Computed values

Calculations on a (001)-oriented orthorhombic MgPd$_{2}$In$_{3}$ surface (No. 63) with the study of adsorption in HSE06 (starting from r2SCAN's structures) yield a HSE06 adsorption energy of C of 4.761 eV, an adsorption energy E$_{ads}$ of CH$_{3}$ calculated with the HSE06 hybrid functional of 0.84 eV and an atomic carbon adsorption energy minus CH$_{3}$ adsorption energy with the HSE06 hybrid functional of 3.92 eV. Calculations on tetragonal CuBe$_{2}$GaS$_{4}$ (No. 121) with r2SCAN+rVV10 yield a crystal density of 3.56 g/cc, a decomposition energy ΔE$_{d}$ (compound minus competing phases) of 26 meV atom⁻¹ and a cohesive energy per atom of 4.35 eV per atom.